crystal & space group & system & functional & result \\
\hline
LiSr$_2$AuO$_4$ & P4/mmm, #123 & under biaxial strain of -1% in the (001) plane & SevenNet-0 (machine-learned potential) & energy relative to the unstrained cell 2.332 meV/atom; mean in-plane stress, positive in tension -2.625 GPa \\
Co$_5$Ni & Cmmm, #65 & under uniaxial strain of +0.8% in the [100] direction & PBEsol+DMFT & largest lasting moment of a d shell in the paramagnet 0.949 μB; largest instantaneous moment of a d shell 1.664 μB; mass enhancement of the quasiparticles 2.484 \\